Simulation summary

SevenNet-l3i5 (machine-learned potential) gives neutral interstitial Rb (Rb_{i}) in CsRbTe3 in Cc, #9 (vs. pure elements, 30 atoms/cell) an energy of formation of -0.67 eV.

DFT (PBEsol) gives the IrRhCoNi(11-20) surface in R3m, #160 (film thickness 7.9 Å) a magnetic moment per atom of 0.65 μB per atom.

BEEF-vdW gives Cr substituting for vanadium (Cr_{V}) in Cr3Si-type V3Ge (1 of 24 replaced) an electronic density of states near the Fermi level (within about 0.4 eV) of 1.271 states/eV per atom.

HSE06 hybrid DFT gives the MgTaRh2(110) surface in P4/mmm, #123 (film thickness 8.6 Å) an electronic density of states near the Fermi level (within about 0.2 eV) of 0.451 states/eV per atom.